## fivefold site of GaF3(01-12), reaction GaI3* → Ga vacancy + GaI3(g) at a top Ga atom (originally bonded to 5 F), 2.01 nm² supercell
r²SCAN+rVV10 results
remark: not checked against measurements; a state may be metastable
etch product desorption energy: 2.42 eV

## (11-20) surface of α-AlF3, reaction Al(hfac)2* + F* → Al vacancy + AlF(hfac)2(g) at a top Al atom (originally bonded to 5 F), 1.39 nm² supercell
HSE06-D3(BJ)//r²SCAN+rVV10 results
remark: not checked against measurements; a state may be metastable
etch product desorption energy: 4.38 eV

## (10-10) surface of fluorinated wurtzite-type ZnO, 11.9 F atoms/nm², reaction Zn(py)2* + 2 F* → Zn vacancy + ZnF2(py)2(g) (py = pyridine) at a top Zn atom (originally bonded to 4 F and 1 O), 1.34 nm² supercell
r²SCAN+rVV10 results
remark: not checked against measurements; the surface is metastable, as it has a lower form
etch product desorption energy: 3.57 eV

## LaF3(0001) facet, reaction La(CH3)2* + F* → La vacancy + LaF(CH3)2(g) at a top La atom (originally bonded to 9 F), 1.33 nm² supercell
RPBE//r²SCAN+rVV10 results
remark: not checked against measurements
etch product desorption energy: 2.41 eV

## HfF4(100) with one added HfF4 unit, reaction Hf(PMe3)2* + 4 F* → HfF4(PMe3)2(g) at the added Hf atom (originally bonded to 6 F), 1.52 nm² cell
HSE06-D3(BJ)//r²SCAN+rVV10 results
remark: not checked against measurements; a state may be metastable
etch product desorption energy: 2.84 eV

## NiCl2(10-14), reaction Ni(dmpe)* + 2 Cl* → Ni vacancy + NiCl2(dmpe)(g) (dmpe = 1,2-bis(dimethylphosphino)ethane) at a top Ni atom (originally bonded to 5 Cl), 1.44 nm² cell
rev-vdW-DF2//r²SCAN+rVV10 results
remark: not checked against measurements; another spin state is close in energy
etch product desorption energy: 2.16 eV

## fluorinated α-Al2O3 (0001) surface with an F coverage of 10.2 nm⁻², reaction Al* + 3 F* → Al vacancy + AlF3(g) at a top Al atom (originally bonded to 3 F and 3 O), rebuilt surface structure, A_cell = 1.37 nm²
ωB97M-V//r²SCAN+rVV10 results
remark: not checked against measurements; the starting site has a lower form; the surface has many rebuilt forms, and lower ones may exist
etch product desorption energy: 4.58 eV

## LiF(100) facet, reaction Li* + F* → Li vacancy + LiF(g) at a top Li atom (originally bonded to 5 F), 1.18 nm² supercell
ωB97M-V//r²SCAN+rVV10 results
remark: not checked against measurements
etch product desorption energy: 4.07 eV

## F-covered monoclinic HfO2(-111), 18.3 F atoms/nm², reaction Hf(CH3CN)* + 4 F* → Hf vacancy + HfF4(CH3CN)(g) at a top Hf atom (originally bonded to already come out onto the surface, 6.3 Å from its site, and has 6 F), rebuilt surface structure, A_cell = 1.31 nm²
RPBE//r²SCAN+rVV10 results
remark: not checked against measurements; the surface has many rebuilt forms, and lower ones may exist; the surface is metastable, as it has a lower form
etch product desorption energy: 0.22 eV

## bare β-Ga2O3(010), reaction Ga(HCOO)3* + 3 H* (on O) → Ga vacancy holding 3 H + Ga(HCOO)3(g) at a top Ga atom (originally bonded to 3 O), 1.37 nm² cell
rev-vdW-DF2//r²SCAN+rVV10 results
remark: not checked against measurements; a state may be metastable; the surface is metastable, as it has a lower form
etch product desorption energy: 4.15 eV

## fluorinated monoclinic ZrO2(-111), with 18.0 F per nm², reaction Zr(Me2amd)2* + 2 F* → Zr vacancy + ZrF2(Me2amd)2(g) (Me2amd = N,N'-dimethylacetamidinate) at a top Zr atom (originally bonded to already come out onto the surface, 6.4 Å from its site, and has 6 F), in a rebuilt form of the surface, 1.33 nm² cell
ωB97M-V//r²SCAN+rVV10 results
remark: not checked against measurements; includes a rearrangement of the surface; the surface has many rebuilt forms, and lower ones may exist; the surface is metastable, as it has a lower form
etch product desorption energy: 3.85 eV

## SnF4(001) facet, reaction Sn(TMEDA)* + 4 F* → Sn vacancy + SnF4(TMEDA)(g) (TMEDA = tetramethylethylenediamine) at a top Sn atom (originally bonded to 6 F), 1.65 nm² supercell
r²SCAN+rVV10 results
remark: not checked against measurements
etch product desorption energy: 3.86 eV

## (100) crystal face of the δ form of ZnCl2, reaction Zn(C2H5)2* → Zn vacancy + Zn(C2H5)2(g) at a top Zn atom (originally bonded to 4 Cl), 1.82 nm² supercell
ωB97M-V//r²SCAN+rVV10 results
remark: not checked against measurements; a state may be metastable
etch product desorption energy: 1.42 eV

## amorphous-state HfOF2, reaction HfCl3* + F* → Hf vacancy + HfFCl3(g) at a top Hf atom (originally bonded to 6 F), 1.39 nm² supercell
HSE06-D3(BJ)//r²SCAN+rVV10 results
remark: not checked against measurements; one site of one small amorphous model
etch product desorption energy: 2.53 eV

## fivefold site of ScF3(100), reaction ScBr* + 2 F* → Sc vacancy + ScF2Br(g) at a top Sc atom (originally bonded to 5 F), 1.62 nm² supercell
HSE06-D3(BJ)//r²SCAN+rVV10 results
remark: not checked against measurements; the vacancy's form may be peculiar to r2SCAN+rVV10
etch product desorption energy: 5.91 eV

## bare rutile SnO2(110), reaction Sn(OCH3)4* + 4 H* (on O) → Sn vacancy holding 4 H + Sn(OCH3)4(g) at a top Sn atom (originally bonded to 5 O), 1.29 nm² cell
ωB97M-V//r²SCAN+rVV10 results
remark: not checked against measurements; a state may be metastable; sensitive to the slab's thickness
etch product desorption energy: 3.63 eV

## MnCl2(10-14) facet, reaction Mn(py)* + 2 Cl* → Mn vacancy + MnCl2(py)(g) (py = pyridine) at a top Mn atom (originally bonded to 5 Cl), 1.58 nm² supercell
ωB97M-V//r²SCAN+rVV10 results
remark: not checked against measurements
etch product desorption energy: 3.03 eV

## CoCl2(10-14), reaction Co(HCOO)2* → Co vacancy + Co(HCOO)2(g) at a top Co atom (originally bonded to 5 Cl), 1.49 nm² cell
ωB97M-V//r²SCAN+rVV10 results
remark: not checked against measurements
etch product desorption energy: 2.93 eV

## YF3(010) facet, reaction Y(NH3)* + 3 F* → Y vacancy + YF3(NH3)(g) at a top Y atom (originally bonded to 8 F), 1.66 nm² supercell
ωB97M-V//r²SCAN+rVV10 results
remark: not checked against measurements
etch product desorption energy: 6.42 eV

## amorphous-state HfF4, reaction HfBr* + 3 F* → Hf vacancy + HfF3Br(g) at a top Hf atom (originally bonded to 6 F), 1.39 nm² supercell
HSE06-D3(BJ)//r²SCAN+rVV10 results
remark: not checked against measurements; one site of one small amorphous model
etch product desorption energy: 2.77 eV

## fluorinated bixbyite In2O3(111) with 3.4 F/nm², reaction InH2* + F* → In vacancy + InH2F(g) at a top In atom (originally bonded to 3 O and 3 F), 1.78 nm² supercell
ωB97M-V//r²SCAN+rVV10 results
remark: not checked against measurements; a state may be metastable
etch product desorption energy: 3.82 eV

## MgCl2(10-14) facet, reaction Mg(acnac)* + Cl* → Mg vacancy + MgCl(acnac)(g) (acnac = 4-iminopent-2-en-2-olate) at a top Mg atom (originally bonded to 5 Cl), 1.56 nm² supercell
rev-vdW-DF2//r²SCAN+rVV10 results
remark: not checked against measurements
etch product desorption energy: 2.55 eV

## β-ZrF4(100) with one added ZrF4 unit, reaction Zr(acac)* + 3 F* → ZrF3(acac)(g) at the added Zr atom (originally bonded to 6 F), 1.54 nm² supercell
RPBE//r²SCAN+rVV10 results
remark: not checked against measurements
etch product desorption energy: 0.00 eV

## InF3(01-12) facet, reaction InBr3* → In vacancy + InBr3(g) at a top In atom (originally bonded to 6 F), 1.17 nm² supercell
HSE06-D3(BJ)//r²SCAN+rVV10 results
remark: not checked against measurements; a state may be metastable
etch product desorption energy: 3.10 eV

## CuCl2(001) facet, reaction Cu(C2H5)2* → Cu vacancy + Cu(C2H5)2(g) at a top Cu atom (originally bonded to 4 Cl), 1.67 nm² supercell
rev-vdW-DF2//r²SCAN+rVV10 results
remark: not checked against measurements; a lower magnetic state may exist; a state may be metastable; an electron also moves, which the equation doesn't show; its electronic state is in doubt
etch product desorption energy: 3.33 eV

## ZnF2(110) facet, reaction Zn(NH3)* + 2 F* → Zn vacancy + ZnF2(NH3)(g) at a top Zn atom (originally bonded to 5 F), 1.65 nm² supercell
RPBE//r²SCAN+rVV10 results
remark: not checked against measurements
etch product desorption energy: 2.13 eV